| crystal | case | method | remark | A_iso(¹¹⁵In) [MHz] | ¹¹⁵In A-tensor principal value (smallest by absolute value) [MHz] | principal ¹¹⁵In hyperfine coupling constant of intermediate magnitude [MHz] | ¹¹⁵In hyperfine coupling tensor principal component (largest in magnitude) [MHz] |
|---|---|---|---|---|---|---|---|
| a-InGaZnO4 | In atom (neighbours O at 2.05, 2.15, 2.16, 2.21 and 2.39 Å; nearest metal Zn at 2.93 Å; 2.14 Å from the defect) at an O vacancy (charge +1; the missing O was bonded to 3 In and 1 Ga; nearest metals In at 2.0 Å, In at 2.1 Å, In at 2.4 Å, Ga at 2.4 Å and Ga at 2.9 Å) | r2SCAN | not checked against measurements; a learned potential made the glass; this method's Ga and In couplings were 30 to 70% too small in two measured radicals; the isotropic part lacks core polarization; this form is never the stable one in HSE06 | 369 | 343 | 346 | 417 |